a-Al₂O₃ (7.2 F/nm²), C atom (bonded to 2 H, C and Ga, and to Al of the surface) of intact adsorbed GaEt3, θ = 0.90 nm⁻²
functional: r2SCAN ΔSCF on r2SCAN+rVV10 geometries
remark: its lab check passed, but had no case like this; one small patch, and a learned potential made the glass; the surface is metastable, as it has a lower form; a bond of the surface opens
core-level C 1s binding energy (from the vacuum level of the adsorbate-free surface, calibrated to one measured line): 290.62 eV

silanol-terminated SiO₂ (α-cristobalite, (101) face) with 4.9 single ≡Si–OH sites per nm², C atom (in C4H13N2OV; bonded to 3 H and N; one of 4 alike) of the adsorbed product of the step O-V(NMe2)3* + H2O → O-V(NMe2)2(OH)* + HNMe2 (earlier: V(NMe2)4 binds at O-H and loses NMe2 as HNMe2), θ = 0.61 nm⁻²
functional: HSE06 ΔSCF on r2SCAN+rVV10 geometries
remark: its lab check passed, but had no case like this; the product may have lower forms
core-level C 1s binding energy (from the vacuum level of the adsorbate-free surface, calibrated to one measured line): 291.29 eV

hydroxylated monoclinic HfO2(-111), with 2.3 terminal OH, 2.3 bridging OH and 2.3 H2O per nm², C atom (in C4H12NSi; bonded to 3 H and C; one of 2 alike) of the adsorbed product of the step O-H* + SiH2(NEt2)2 → O-SiH2(NEt2)* + HNEt2, coverage 0.76 per nm²
functional: r2SCAN ΔSCF on r2SCAN+rVV10 geometries
remark: its lab check passed, but had no case like this; the product may have lower forms
core-level C 1s binding energy (from the vacuum level of the adsorbate-free surface, calibrated to one measured line): 289.76 eV